{"compound": "TiCoSi4", "space_group": "Amm2, No. 38", "method": "GGA-PBEsol", "E_form [eV per atom]": -0.37}
{"compound": "InSe", "space_group": "Pnnm, No. 58", "experimental value": "InSe (rhombohedral, R3m): formation enthalpy = -118 kJ/mol (298 K)", "method": "MACE-MPA-0 (machine-learned potential)", "E_form [eV per atom]": -0.48}
{"compound": "HfZr2TiO8", "space_group": "C222, No. 21", "method": "GGA-PBE", "E_form [eV per atom]": -3.37}
{"compound": "Ga3Al3As2Sb4", "space_group": "Cm", "method": "GGA-PBEsol", "E_form [eV per atom]": -0.16}
{"compound": "Na3AsS2Se2", "space_group": "P2_1, No. 4", "method": "GGA-PBEsol", "E_form [eV per atom]": -0.73}
{"compound": "Sn2PbGeSe4", "system": "sheet", "method": "GGA-PBE", "E_form [eV per atom]": -0.36}
{"compound": "Ba2ZrTiO6", "space_group": "P4/mmm, No. 123", "method": "rSCAN", "remark": "doubtful: it includes the strain energy of another functional's geometry", "E_form [eV per atom]": -3.50}
{"compound": "AlIn2Ga3P6", "space_group": "Cm, No. 8", "method": "PET-MAD-S 1.6 (machine-learned potential)", "E_form [eV per atom]": -0.48}
{"compound": "In2Al4As3P3", "space_group": "P3m1, No. 156", "method": "GGA-PBE", "remark": "doubtful: it includes the strain energy of another functional's geometry", "E_form [eV per atom]": -0.40}
{"compound": "VTiCN", "space_group": "R3m, No. 160", "method": "GGA-PBEsol", "E_form [eV per atom]": -1.18}
{"compound": "SnBiSbTe4", "space_group": "R3m, No. 160", "method": "PBE+rVV10L", "E_form [eV per atom]": -0.22}
{"compound": "Sc3InGaN5", "space_group": "R3m, No. 160", "method": "SevenNet-0 (machine-learned potential)", "E_form [eV per atom]": -1.11}
{"compound": "Hg3Mg3Se4S2", "space_group": "Cm, No. 8", "method": "GGA-PBEsol", "E_form [eV per atom]": -0.72}
{"compound": "Mg3Zn2O5", "space_group": "C2/m", "method": "GGA-PBE", "E_form [eV per atom]": -2.13}
{"compound": "Nb3WS3Se4Te", "space_group": "Cm, No. 8", "method": "MACE-MPA-0 (machine-learned potential)", "remark": "doubtful: it includes the strain energy of another functional's geometry", "E_form [eV per atom]": -0.80}
{"compound": "CuAlNCl", "space_group": "P3m1", "method": "SevenNet-l3i5+D3(BJ) (machine-learned potential)", "E_form [eV per atom]": -0.81}
{"compound": "In3AlGaN2As3", "space_group": "Cm", "method": "LAK", "remark": "doubtful: it includes the strain energy of another functional's geometry", "E_form [eV per atom]": -0.31}
{"compound": "NaLiSi4N6", "space_group": "Cm, No. 8", "method": "optB88-vdW", "E_form [eV per atom]": -1.35}
{"compound": "TaWS4", "space_group": "Pmma, No. 51", "system": "sheet, 1-layer", "method": "r²SCAN+SOC", "remark": "doubtful: it includes the strain energy of another functional's geometry", "E_form [eV per atom]": -1.03}
{"compound": "Ta3Al2SiC5", "space_group": "P1", "method": "GGA-PBEsol", "E_form [eV per atom]": -0.01}
{"compound": "SnSiGe2O8", "space_group": "Pmmm, No. 47", "method": "MACE-MPA-0 (machine-learned potential)", "E_form [eV per atom]": -1.92}
{"compound": "α-SnS", "space_group": "Pnma, No. 62", "experimental value": "formation enthalpy = -24 kcal/mol (298 K)", "method": "GGA-PBE", "E_form [eV per atom]": -0.46}
{"compound": "C54 TiSi2", "space_group": "Fddd", "experimental value": "formation enthalpy = -42.9 kcal/mol (orthorhombic)", "method": "GGA-PBE", "remark": "doubtful: it includes the strain energy of another functional's geometry", "E_form [eV per atom]": -0.54}
{"compound": "InAlGaN3", "space_group": "Cm, No. 8", "method": "PET-OMAD-S (machine-learned potential)", "E_form [eV per atom]": -0.67}